Simulation summary

Mg$_2$SeS (space group Fmm2) was studied in PET-MAD-S 1.6 (machine-learned potential), where its B$_0$ equals 37 GPa.

Ti$_2$Co$_7$ (space group Fmmm) was studied in r2SCAN (remark: doubtful), where its B$_0$ equals 178 GPa.

CsNaCd$_2$Sb$_2$ (space group P-3m1) was studied in MACE-MPA-0 (machine-learned potential), where its B$_0$ equals 24 GPa.

Within PBEsol, Ti$_2$Ta (space group P6/mmm) is found to have a B$_0$ of 149 GPa.

Y$_4$Cu$_4$O$_4$Se$_3$S (space group I4mm) was studied in MACE-MPA-0+D3(BJ) (machine-learned potential), where its B$_0$ equals 76 GPa.

Within HSE06, BaAl$_3$GaO$_7$ (space group P6$_3$) is found to have a B$_0$ of 163 GPa.

Within SevenNet-0+D3(BJ) (machine-learned potential), Rb$_6$TeSe$_5$ (space group P31m) (remark: doubtful: it relaxed to a cell whose proportions differ from the given one's by over 8%) is found to have a B$_0$ of 18 GPa.

Within SevenNet-l3i5 (machine-learned potential), Y$_2$FeCo$_3$ (space group P6$_3$/mmc) is found to have a B$_0$ of 82 GPa.

La6AlCrO2 (space group Fm-3m) was studied in PBEsol (remark: doubtful: two programs disagree under PBEsol), where its B$_0$ equals 69 GPa.

Within LDA, Mg$_2$BrI$_3$ (space group Pm) is found to have a B$_0$ of 22 GPa.

Y$_2$NiGe (space group P2$_1$/m) was studied in PBEsol, where its B$_0$ equals 85 GPa.

Within PET-OMat-S (machine-learned potential), Na$_2$LaYTe$_3$S (space group Pm) is found to have a B$_0$ of 24 GPa.

Within PET-MAD-S 1.6 (machine-learned potential), CsTlSe$_2$ (space group I4/mcm) is found to have a B$_0$ of 20 GPa.

Sr$_4$SeTe$_3$ (space group Cmmm) was studied in AM05, where its B$_0$ equals 37 GPa.

Within PET-OMat-S (machine-learned potential), MgScPt (space group P-62m) is found to have a B$_0$ of 94 GPa.

Within PET-OMat-S (machine-learned potential), ZrAu$_2$Al$_2$ (space group P4/nmm) is found to have a B$_0$ of 120 GPa.

RbKCu$_2$H$_4$ (space group F-43m) was studied in HSE06 (remark: doubtful: the cell's symmetry or starting geometry may have kept it from a lower structure), where its B$_0$ equals 37 GPa.

Cd$_4$Zn$_2$Se$_5$Te (space group Cm) was studied in Stillinger-Weber (force field), where its B$_0$ equals 58 GPa.

Within Stillinger-Weber (force field), Cd$_4$ZnSe$_2$Te$_3$ (space group R3m) is found to have a B$_0$ of 49 GPa.

Sr5N2Se2 (space group C2/m) was studied in PBEsol, where its B$_0$ equals 48 GPa.

Within PET-OMat-S (machine-learned potential), MnFe$_8$Co$_3$Ni$_4$ (space group P4mm) is found to have a B$_0$ of 134 GPa.

Ba$_3$CaTe$_4$ (space group P2/c) was studied in PET-MAD-S 1.6 (machine-learned potential), where its B$_0$ equals 33 GPa.

MgNiSi (space group P4/nmm) was studied in PBEsol, where its B$_0$ equals 98 GPa.

Within r2SCAN, Cs$_3$K$_3$Te$_2$SSe$_3$ (space group R3) is found to have a B$_0$ of 14 GPa.

Mo$_3$Ge$_2$Si$_4$ (space group I4/mmm) was studied in PBEsol, where its B$_0$ equals 206 GPa.

BaPdO$_3$ (space group P6$_3$mc) was studied in SevenNet-0 (machine-learned potential), where its B$_0$ equals 51 GPa.

Within MEAM (force field), Fe$_5$Pd$_7$ (space group C2/m) is found to have a B$_0$ of 168 GPa.

BeZnS2 (space group Cm) was studied in PBEsol, where its B$_0$ equals 86 GPa.

Within PET-OMat-S (machine-learned potential), MgNiN (space group P4/mmm) is found to have a B$_0$ of 132 GPa.

Mg$_4$Cd$_6$Se$_3$STe$_6$ (space group C2) was studied in SevenNet-0 (machine-learned potential), where its B$_0$ equals 38 GPa.

Ag$_7$AuSn (space group Imm2) was studied in PBEsol, where its B$_0$ equals 116 GPa.

Hf$_3$ZrAu$_4$In$_2$ (space group Amm2) was studied in PBEsol, where its B$_0$ equals 146 GPa.